Simulation summary

hydroxylated monoclinic HfO2(-111), with 2.3 terminal OH and 2.3 bridging OH per nm², reaction O-H* + Ru(EtCp)2 → O-Ru(EtCp)* + EtCpH (Ru(EtCp)2 = bis(ethylcyclopentadienyl)ruthenium), 1.31 nm² cell | rev-vdW-DF2//r2SCAN+rVV10 (remark: not checked against measurements) | reaction energy (from the separated reactants to the adsorbed products): 0.45 eV | reaction energy (from the separated reactants to the separated products): 1.96 eV | reaction energy (from the separated reactants to the separated products, with the surface annealed): 1.72 eV | desorption energy of the gaseous product: 1.51 eV
amorphous Al2O3 surface with an OH density of 7.2 nm⁻² and chemisorbed O-Ru(C6H6)(chd·H)* formed when Ru(C6H6)(chd) reacts at O-H* with H transferred to the chd ligand, reaction Ru(C6H6)(chd·H)* + H2 → RuH(C6H6)* + chd·H2, 1.11 nm² cell | r2SCAN+rVV10 (remark: not checked against measurements; one patch of a glass that a learned potential made; the slab has a lower form) | reaction energy (from the separated reactants to the adsorbed products): 0.42 eV | reaction energy (from the separated reactants to the separated products): 1.43 eV | desorption energy of the gaseous product: 1.01 eV